First-principles data

zircon-type HfSiO4, silicon-on-hafnium antisite complexed with a hydrogen interstitial, charge +1, atom: O with 2 Si at 1.67 to 1.69 Å and 1 Hf at 2.19 Å, 1.7 Å from the defect
functional: HSE06 ΔSCF on r2SCAN geometries
remark: such values missed their lab check
change in oxygen 1s binding energy from its perfect-crystal value: 1.83 eV

monoclinic HfO2 [No. 14], lanthanum on the hafnium site complexed with an oxygen-site vacancy, charge -1, on the O site with 3 Hf at 2.04 to 2.14 Å, atom: O with 2 Hf at 1.98 to 2.08 Å and 1 La at 2.24 Å, 2.2 Å from the defect
functional: HSE06 ΔSCF on r2SCAN geometries
remark: such values missed their lab check
O 1s core-level shift relative to the same site in the perfect crystal: -0.63 eV
O 1s core-level shift with respect to the site-averaged pristine bulk value: -0.89 eV

a-GaZnO (Ga:Zn = 1:2), O atom (neighbours Ga at 1.87 Å (which has 4 O), Zn at 1.94 Å (4 O), Zn at 2.02 Å (4 O), Zn at 2.06 Å (4 O)), defect-free quenched configuration #6
functional: r2SCAN ΔSCF
remark: not checked against measurements; a learned potential made the glass
EB(O 1s) − ⟨EB(O 1s, defect-free film)⟩: 0.48 eV

amorphous HfO2 on amorphous In2O3, O atom (bonded to 4 In at 2.08 to 2.21 Å; 2.0 Å from the defect's centre; 3.8 Å into the amorphous In2O3 from the interface) at an O vacancy (charge +2; 2.6 Å into the amorphous In2O3 from the interface) in a stack
functional: HSE06 ΔSCF
remark: atoms' shifts narrowly missed their lab check; one small model of the interface; includes a wider rearrangement of the stack
oxygen 1s binding energy minus its average over the interior of the amorphous In2O3 lacking the defect: 0.46 eV